| Crystal | System | Theory | Remark | Result |
|---|---|---|---|---|
| gas-phase reaction BaI2 → BaI + I | - | ωB97M-V//PBE0-D3(BJ) | not checked against measurements | DH_298 (bond dissociation enthalpy) 361.9 kJ mol⁻¹; reaction Gibbs free energy at 298 K and 1 bar 330 kJ mol⁻¹; reaction Gibbs free energy at 500 K and 1 bar 307 kJ mol⁻¹; reaction Gibbs free energy at 700 K and 1 bar 283 kJ mol⁻¹ |
| gas-phase reaction SeMeF → SeMe + F | - | r2SCAN-D4//PBE0-D3(BJ) | - | DH_298 (bond dissociation enthalpy) 335.9 kJ mol⁻¹ |
| gas-phase reaction Ti(CH2tBu)(NMe2)3 → Ti(NMe2)3 + CH2tBu | - | ωB97M(2)//PBE0-D3(BJ) | - | DH_298 (bond dissociation enthalpy) 267.7 kJ mol⁻¹ |
| gas-phase reaction ZnHI → ZnI + H | - | CCSD(T)//PBE0-D3(BJ) | - | DH_298 (bond dissociation enthalpy) 328.5 kJ mol⁻¹ |
| gas-phase reaction Zr(iPr)(NMe2)3 → Zr(NMe2)3 + iPr | - | CCSD(T)//PBE0-D3(BJ) | not checked against measurements | DH_298 (bond dissociation enthalpy) 271.4 kJ mol⁻¹ |
| gas-phase reaction Rh(hfac)(C2H4)2 → Rh(C2H4)2 + hfac | hfac: hexafluoroacetylacetonato | r2SCAN-D4//PBE0-D3(BJ) | not checked against measurements | DH_298 (bond dissociation enthalpy) 410.6 kJ mol⁻¹ |
| gas-phase reaction Pt(CO)3(NMe3) → Pt(CO)3 + NMe3 | - | r2SCAN-D4//PBE0-D3(BJ) | not checked against measurements | DH_298 (bond dissociation enthalpy) 38.1 kJ mol⁻¹ |
| gas-phase reaction IrCp(CO)(PMe3) → IrCp(PMe3) + CO | - | ωB97M-V//PBE0-D3(BJ) | not checked against measurements | DH_298 (bond dissociation enthalpy) 287.5 kJ mol⁻¹; reaction Gibbs free energy at 298 K and 1 bar 238 kJ mol⁻¹; reaction Gibbs free energy at 500 K and 1 bar 204 kJ mol⁻¹; reaction Gibbs free energy at 700 K and 1 bar 170 kJ mol⁻¹ |
| gas-phase reaction AuCl(NH3) → AuCl + NH3 | - | PBE0-D3(BJ) | this method missed its lab check | DH_298 (bond dissociation enthalpy) 190.8 kJ mol⁻¹; ΔS_rxn at 298 K and 1 bar 143 J/(mol K) |
| gas-phase reaction TiCl3(OEt) → TiCl3 + OEt | - | ωB97M-V//PBE0-D3(BJ) | not checked against measurements; unsure, as CCSD(T) disagrees | DH_298 (bond dissociation enthalpy) 370.4 kJ mol⁻¹; reaction Gibbs free energy at 298 K and 1 bar 318 kJ mol⁻¹; reaction Gibbs free energy at 500 K and 1 bar 280 kJ mol⁻¹; reaction Gibbs free energy at 700 K and 1 bar 242 kJ mol⁻¹ |
| the gas-phase reaction La(OEt)3 → La(OEt)2 + OEt | - | r2SCAN-D4//PBE0-D3(BJ) | not checked against measurements | DH_298 (bond dissociation enthalpy) 422.1 kJ mol⁻¹ |
| gas-phase reaction Al(NEt2)3 → Al(NEt2)2 + NEt2 | - | r2SCAN-D4//PBE0-D3(BJ) | not checked against measurements | DH_298 (bond dissociation enthalpy) 349.5 kJ mol⁻¹ |
| the gas-phase reaction GeH2Et2 → GeH2Et + Et | - | r2SCAN-D4//PBE0-D3(BJ) | - | DH_298 (bond dissociation enthalpy) 285.6 kJ mol⁻¹ |
| the gas-phase reaction Ga(thd)3 → Ga(thd)2 + thd | thd: 2,2,6,6-tetramethyl-3,5-heptanedionato | ωB97M-V//PBE0-D3(BJ) | not checked against measurements | DH_298 (bond dissociation enthalpy) 445.3 kJ mol⁻¹; reaction Gibbs free energy at 298 K and 1 bar 373 kJ mol⁻¹; reaction Gibbs free energy at 500 K and 1 bar 321 kJ mol⁻¹; reaction Gibbs free energy at 700 K and 1 bar 270 kJ mol⁻¹ |
| the gas-phase reaction Rh(iPr-amd)(CO)2 → Rh(iPr-amd)(CO) + CO | iPr-amd: N,N'-diisopropylacetamidinato | PBE0-D3(BJ) | not checked against measurements | DH_298 (bond dissociation enthalpy) 228.6 kJ mol⁻¹; ΔS_rxn at 298 K and 1 bar 156 J/(mol K) |
| gas-phase reaction MgCp(OtBu) → MgCp + OtBu | - | PBE0-D3(BJ) | not checked against measurements | DH_298 (bond dissociation enthalpy) 377.0 kJ mol⁻¹; ΔS_rxn at 298 K and 1 bar 171 J/(mol K) |
| gas-phase reaction Zn(nBu)Cl → ZnCl + nBu | - | r2SCAN-D4//PBE0-D3(BJ) | the same calculation in ωB97M-V missed its lab check | DH_298 (bond dissociation enthalpy) 273.4 kJ mol⁻¹ |
| the gas-phase reaction YF2 → YF + F | - | ωB97M-V//PBE0-D3(BJ) | not checked against measurements | DH_298 (bond dissociation enthalpy) 603.8 kJ mol⁻¹; reaction Gibbs free energy at 298 K and 1 bar 573 kJ mol⁻¹; reaction Gibbs free energy at 500 K and 1 bar 552 kJ mol⁻¹; reaction Gibbs free energy at 700 K and 1 bar 530 kJ mol⁻¹ |
| the gas-phase reaction InPhCl2 → InCl2 + Ph | - | r2SCAN-D4//PBE0-D3(BJ) | not checked against measurements | DH_298 (bond dissociation enthalpy) 271.7 kJ mol⁻¹ |
| gas-phase reaction MoO2(iPr-amd)2 → MoO2(iPr-amd) + iPr-amd | iPr-amd: N,N'-diisopropylacetamidinato | PBE0-D3(BJ) | not checked against measurements | DH_298 (bond dissociation enthalpy) 266.8 kJ mol⁻¹; ΔS_rxn at 298 K and 1 bar 252 J/(mol K) |
| gas-phase reaction SiF4(PH3) → SiF4 + PH3 | - | ωB97M(2)//PBE0-D3(BJ) | not checked against measurements; a ligand is only loosely held | DH_298 (bond dissociation enthalpy) 2.5 kJ mol⁻¹ |
| gas-phase reaction BiEtCl2 → BiCl2 + Et | - | PBE0-D3(BJ) | not checked against measurements | DH_298 (bond dissociation enthalpy) 195.1 kJ mol⁻¹; ΔS_rxn at 298 K and 1 bar 186 J/(mol K) |
| the gas-phase reaction SbCl3(SMe2) → SbCl3 + Me2S | - | ωB97M(2)//PBE0-D3(BJ) | not checked against measurements | DH_298 (bond dissociation enthalpy) 36.8 kJ mol⁻¹ |
| gas-phase reaction HfF2Cl2 → HfF2Cl + Cl | - | ωB97M-V//PBE0-D3(BJ) | not checked against measurements | DH_298 (bond dissociation enthalpy) 509.6 kJ mol⁻¹; reaction Gibbs free energy at 298 K and 1 bar 468 kJ mol⁻¹; reaction Gibbs free energy at 500 K and 1 bar 441 kJ mol⁻¹; reaction Gibbs free energy at 700 K and 1 bar 413 kJ mol⁻¹ |
| the gas-phase reaction GaF3(CO) → GaF3 + CO | - | ωB97M(2)//PBE0-D3(BJ) | this method missed its lab check | DH_298 (bond dissociation enthalpy) 49.1 kJ mol⁻¹ |
| gas-phase reaction HfCl3(NEtMe) → HfCl2(NEtMe) + Cl | - | PBE0-D3(BJ) | not checked against measurements | DH_298 (bond dissociation enthalpy) 508.6 kJ mol⁻¹; ΔS_rxn at 298 K and 1 bar 133 J/(mol K) |
| gas-phase reaction WCl(OiPr)5 → W(OiPr)5 + Cl | - | r2SCAN-D4//PBE0-D3(BJ) | - | DH_298 (bond dissociation enthalpy) 372.4 kJ mol⁻¹ |
| the gas-phase reaction B(NMe2)(OH)2 → B(OH)2 + NMe2 | - | ωB97M-V//PBE0-D3(BJ) in PySCF | not checked against measurements | DH_298 (bond dissociation enthalpy) 490.8 kJ mol⁻¹ |
| gas-phase reaction Zn(iPr)Cl → ZnCl + iPr | - | CCSD(T)//PBE0-D3(BJ) | the same calculation in ωB97M-V missed its lab check | DH_298 (bond dissociation enthalpy) 289.7 kJ mol⁻¹ |
| gas-phase reaction ZnEt2(AsH3) → ZnEt2 + AsH3 | - | r2SCAN-D4//PBE0-D3(BJ) | not checked against measurements; a ligand is only loosely held | DH_298 (bond dissociation enthalpy) 10.4 kJ mol⁻¹ |
| gas-phase reaction Ni(CO)3(PF3) → Ni(CO)2(PF3) + CO | - | ωB97M(2)//PBE0-D3(BJ) | this method missed its lab check | DH_298 (bond dissociation enthalpy) 169.3 kJ mol⁻¹ |
| gas-phase reaction TaCl → Ta + Cl | - | r2SCAN-D4//PBE0-D3(BJ) | spin-orbit coupling is treated only roughly; a ground state's spin is unsure | DH_298 (bond dissociation enthalpy) 439.6 kJ mol⁻¹ |